Task: estimate the PBEsol + Boltzmann transport with a constant mean free path result for Ca3Tl5 in Cmcm (r2SCAN structure, axes b < a < c) (remark: not checked against measurements).
Answer: transverse orbital magnetoresistance Δρ/ρ at Bλ = 100 T nm (averaged over three axes) 4.9 %, transverse orbital magnetoresistance Δρ/ρ at Bλ = 1000 T nm (averaged over three axes) 81 %, longitudinal orbital MR ratio [ρ(B) − ρ(0)]/ρ(0) at Bℓ = 100 T nm, three-axis mean 2.4 % and longitudinal orbital MR ratio [ρ(B) − ρ(0)]/ρ(0) at Bℓ = 1000 T nm, three-axis mean 30 %

Task: estimate the HSE06-D3(BJ)//r²SCAN+rVV10 with a ωB97M-V cluster correction result for the etch step (*Si)2(*SiCl)Si• + SF4(g) → (*Si)2(*SiCl)SiF + SF3(g) (the dangling bond taking F from SF4) on Si(100)-(2×1) passivated with one Cl per dimer atom (two per dimer) (A = 1.18 nm² per surface cell) (remark: not checked against measurements).
Answer: initial-state adsorption energy E_ads (negative values indicate binding) -0.07 eV, ΔE_rxn (separated reactants → separated products) -1.65 eV, E(adsorbed products) − E(separated reactants) -1.86 eV and product desorption energy 0.22 eV

Task: estimate the r²SCAN result for an unsupported 0.85-nm-thick nanosheet with (001) faces, made of TiSi2 in Fddd (slab of 4 atomic planes at 300 K, current flow parallel to [100], indexed with a shortest and c longest) (remark: not checked against measurements).
Answer: width-normalised ballistic conductance for a chemical potential shift of -0.2 eV 5.76 G₀/nm, width-normalised ballistic conductance for a chemical potential shift of -0.1 eV 6.18 G₀/nm, width-normalised ballistic conductance for a chemical potential shift of +0.1 eV 8.65 G₀/nm and width-normalised ballistic conductance for a chemical potential shift of +0.2 eV 9.30 G₀/nm

Task: estimate the r²SCAN + Landauer transport result for the fcc Cu(111) / D022 Al3Hf(112) junction (stacking from bottom to top, 15:3 coincidence cell, strain ≤ 3%, close-packed rows rotated by 11° from one crystal to the next) (remark: this method missed its lab check on sharp joins of pure metals; an idealized interface).
Answer: area-normalized resistance 1.37 fΩ m², electron reflection coefficient R (mean), bottom Cu side incidence 68.5 %, ⟨R⟩ from the top Al3Hf side 27.8 % and Landauer G/A 0.3508 ×10¹⁵ S/m²

Task: estimate the rev-vdW-DF2//r²SCAN+rVV10 result for (cyclopentadienyl)tris(dimethylamido)hafnium adsorbed on a full inhibitor layer of diethyl sulfide (bound by Et2S → C4H9S* + ½ H2; 2.7 per nm²) on clean Cu(111) surface (slab cell with a surface area of 1.48 nm²) (remark: not checked against measurements).
Answer: E_ads of the molecule (negative = bound) -0.65 eV

Q: What does RPBE + transition-state theory with a kT/h prefactor give for a silicon dangling bond with three oxygen back bonds near the interface between SiO2 and Si(110) (model 2) (3.5 Å into the amorphous SiO2 from interface 1, total charge 0, reaction: Si• + H2 → Si-H + H) (remark: one path at one site in one model; the same calculation in HSE06 missed its lab check)?
A: The log10 of the ZPE-corrected forward rate constant in s⁻¹ at 125 °C is 4.6 and the log10 of the ZPE-corrected forward rate constant in s⁻¹ at 400 °C is 8.3.

Q: What does PBE0-D3(BJ) give for the gas-phase reaction Sb(SiMe3)Cl2 → SbCl2 + SiMe3?
A: The bond strength as the dissociation enthalpy at T = 298 K is 242.6 kJ mol⁻¹ and the ΔS_rxn at 298 K and 1 bar is 175 J/(mol K).

Q: What does transition-state theory on ωB97M-V//r²SCAN+rVV10 give for the reaction C2F3O2* + H2 → CF3COOH + H* at a full inhibitor layer of CF3COOH (bound by CF3COOH + OH* → C2O2F3* + H2O; 3.6 per nm²) on amorphous Al2O3 with 7.2 OH per nm² (1.11 nm² cell, gas at 10 Pa) (remark: r2SCAN+rVV10 missed its lab check on layers' densities and losses; one patch of a glass that a learned potential made; the loss may only thin the layer; the slab has a lower form)?
A: The log10 of the net turnover frequency in s⁻¹ at 150 °C, neglecting competing reactions is -20.5, the log10 of the net turnover frequency in s⁻¹ at 250 °C, neglecting competing reactions is -16.0, the log10 of the net turnover frequency in s⁻¹ at 350 °C, neglecting competing reactions is -13.0 and the log10 of the net turnover frequency in s⁻¹ at 450 °C, neglecting competing reactions is -10.9.

Task: estimate the r²SCAN result for an O atom (neighbours Ga at 1.80 Å (which has 3 O), Ga at 2.04 Å (5 O), Ga at 2.09 Å (5 O); 2.95 Å from the defect) at an O vacancy (charge +1; the missing O was bonded to 3 Ga and 1 Zn; nearest metals Ga at 1.6 Å, Ga at 1.9 Å, Zn at 2.6 Å, Ga at 2.8 Å and Ga at 3.6 Å) in amorphous Ga-Zn oxide (Ga:Zn = 5:1) (remark: a learned potential made the glass; this form is never the stable one in HSE06).
Answer: atomic s spin population ρ_s in the PAW sphere 0.004 electrons and p spin population ρ_p inside the atom's PAW sphere 0.112 electrons

Q: What does rev-vdW-DF2//r²SCAN+rVV10 give for the etch step (*O)3Si(OH) + HF(g) → (*O)3SiF + H2O(g) (HF replacing OH) on amorphous SiO2 with a surface OH concentration of 4.1 × 10¹⁴ cm⁻² (one Si at the site coordinated before the step to O at 1.60, 1.63, 1.64 and 1.64 Å, 1.45 nm² simulation cell) (remark: r2SCAN+rVV10 missed its lab check on barriers; one patch of a glass that a learned potential made; one site of one small amorphous model; the surface is metastable, as it has a lower form)?
A: The ΔE‡ relative to the adsorbed state is 1.21 eV, the saddle-point energy relative to the separated reactants is 0.69 eV and the reverse barrier from the adsorbed products is 1.12 eV.

Task: estimate the rev-vdW-DF2//r²SCAN+rVV10 result for the reaction [C4H10O3P]H* + MoCl5 → [C4H10O3P]MoCl4* + HCl at a full inhibitor layer of butylphosphonic acid (bound by BuPO3H2 + OH* → PC4H10O3* + H2O; 3.3 per nm²) on amorphous HfO2 with 6.7 OH per nm² (1.19 nm² cell) (remark: not checked against measurements; one patch of a glass that a learned potential made; the separated products may be too high).
Answer: ΔE_rxn (separated reactants → separated products) 0.65 eV

Q: What does r²SCAN give for one impact of a neutral 5 eV Cl atom on clean Mo(110) surface (at normal incidence, aiming point 0.1 Å from the highest Mo atom, line of incidence 0.10 Å from surface Mo and 1.47 Å from Mo at a depth of 2.1 Å, substrate at 0 K, when the force on the projectile peaks) (remark: not checked against measurements; one trajectory, not a mean)?
A: The potential energy referenced to the undisturbed surface and a distant projectile is 3.47 eV.

Q: What does r²SCAN ΔSCF on r²SCAN+rVV10 geometries give for a C atom (in C6H14NSi; bonded to 3 H and C; one of 4 alike) of reacted SiH3(NiPr2) (split into C6H14NSi (on Rh) and 3 × H (on Rh)) on clean Rh(111) surface (surface concentration Γ = 1.01 nm⁻²) (remark: not checked against measurements; other products may be lower; the hole is probably overscreened in this small cell; a charge-transfer final state, so the main line may lie higher)?
A: The C 1s binding energy shift with respect to C bound to 3 H and another C in gaseous SiH3(NiPr2) (adsorbate-free surface's work function added) is -0.48 eV and the screening contribution to the C 1s binding energy shift with respect to C bound to 3 H and C in gaseous SiH3(NiPr2) (adsorbate-free surface work function added) is -1.43 eV.

Task: estimate the RPBE + Boltzmann transport with electron-phonon scattering result for SnCuMg in F-43m (remark: the same calculation in r2SCAN missed its lab check on Hall coefficients for a constant mean free path).
Answer: ordinary R_H at 295 K (low-field limit, negative if electron-like) 2.49 ×10⁻¹⁰ m³/C and Hall mobility limited by electron-phonon scattering at T = 295 K 37 cm²/Vs

Q: What does HSE06//r²SCAN+rVV10 give for the reaction 1/2 O2(g) → O(surface) on slab of Si0.5Ge0.5(100)-(2×1) with each dimer atom's dangling bond saturated by one H and a further 0.8 O atoms adsorbed per nm² (A = 1.23 nm² per surface cell) (remark: r2SCAN+rVV10 missed its lab check on metals; a rebuilt layer, which a real surface needn't reach; one random arrangement of the alloy)?
A: The integral reaction energy at this coverage, averaged from zero coverage is -3.41 eV.

Q: What does r²SCAN give for an O atom (bonded to 2 Ga and 1 Zn; to 1 In and 2 Ga without the defect; 1.82 Å from the defect) at interstitial H (charge +1; as a hydroxyl; nearest metals In at 2.5 Å, Ga at 2.7 Å, In at 2.7 Å, In at 2.9 Å and Ga at 2.9 Å) in a-In–Ga–Zn–O with cation ratio In:Ga:Zn = 2:1:2 (remark: not checked against measurements; a learned potential made the glass; without the cell's charged background, about 0.2 eV higher per unit of positive charge; with the core hole its sign may differ)?
A: The O 1s binding energy shift without final-state effects, relative to the O average in the defect-free film is 0.00 eV and the O 1s binding energy shift in the initial-state approximation, relative to the same atom without the defect is -0.02 eV.

Q: What does r²SCAN give for an extra Be atom in amorphous SiO2 (charge +2, mean over cells' lowest sites) (remark: this method missed its lab check; a learned potential made the glass)?
A: The nearest-neighbour distance from Be is 1.59 Å.

Q: What does r²SCAN give for an O atom (bonded to 3 Ga; 3.29 Å from the defect) (the lower in shift of 2 such) at interstitial H (charge -1; as a hydroxyl; nearest metals Ga at 2.2 Å, Ga at 2.7 Å, Ga at 3.0 Å, Ga at 3.2 Å and Ga at 3.3 Å) in Ga2O3 (amorphous) (remark: not checked against measurements; a learned potential made the glass; metals trap two of the electrons, and in HSE06 such forms are almost never as stable as charge +1; includes a lasting rearrangement of the glass; without the cell's charged background, about 0.2 eV higher per unit of positive charge; with the core hole its sign may differ)?
A: The O 1s binding energy shift without final-state effects, relative to the O average in the defect-free film is -0.11 eV and the O 1s binding energy shift in the initial-state approximation, relative to the same atom without the defect is 0.02 eV.

Q: What does r²SCAN + Boltzmann transport with a constant mean free path give for Zr5Pb3Si in P63/mcm (r2SCAN structure) (remark: not checked against measurements)?
A: The transverse orbital magnetoresistance Δρ/ρ at Bλ = 100 T nm (averaged over three axes) is 4.0 %, the transverse orbital magnetoresistance Δρ/ρ at Bλ = 1000 T nm (averaged over three axes) is 79 %, the longitudinal orbital MR ratio [ρ(B) − ρ(0)]/ρ(0) at Bℓ = 100 T nm, three-axis mean is 2.0 % and the longitudinal orbital MR ratio [ρ(B) − ρ(0)]/ρ(0) at Bℓ = 1000 T nm, three-axis mean is 26 %.

Q: What does transition-state theory on optB88-vdW//r²SCAN+rVV10 give for the reaction Ge-H* + SiMe3(NMe2) → Ge-NMe2* + SiHMe3 (SiMe3(NMe2) = (dimethylamino)trimethylsilane) on Ge(100)-(2×1) with two H per dimer, one on each dimer atom (A = 1.28 nm², P = 10 Pa) (remark: r2SCAN+rVV10 missed its lab check on sticking probabilities; with estimated vibrations)?
A: The log10 of the net turnover frequency in s⁻¹ at 150 °C, neglecting competing reactions is -14.6, the log10 of the net turnover frequency in s⁻¹ at 250 °C, neglecting competing reactions is -12.2, the log10 of the net turnover frequency in s⁻¹ at 350 °C, neglecting competing reactions is -10.5 and the log10 of the net turnover frequency in s⁻¹ at 450 °C, neglecting competing reactions is -9.3.

Task: estimate the LDA result for wurtzite AlN co-doped with Zn (25% of cation sites) and Sn (25% of cation sites) (no applied stress, one SQS realization with cell contents Al24Zn12Sn12N48) (remark: not checked against measurements).
Answer: lattice constant a 3.211 Å and cell length c 5.190 Å

Q: What does PBEsol give for (Ca, Ti) co-doped layered hexagonal GaN with 16.7% Ca and 16.7% Ti on the cation sites, layers held flat (no applied stress, one SQS realization with cell contents Ga32Ca8Ti8N48) (remark: not checked against measurements)?
A: The ΔE vs. wurtzite (B4) is 246.1 meV per formula unit.

Task: estimate the optB86b-vdW result for a 180°-twisted HfSe2 bilayer with AbC AcB stacking (out-of-plane pressure of 8 GPa, stacking labeled bottom to top, anions in uppercase) (remark: not checked against measurements; sensitive to the choice of valence shells).
Answer: interlayer distance between facing atomic planes 2.570 Å

Task: estimate the ωB97M-V//ωB97X-D3(BJ) result for the reactant complex of the gas-phase protolysis NiCp2 + HCOOH → Ni(HCOO)Cp + CpH (2S+1 = 3) (remark: not checked against measurements).
Answer: 298 K enthalpy referenced to the isolated reactants -17.9 kJ mol⁻¹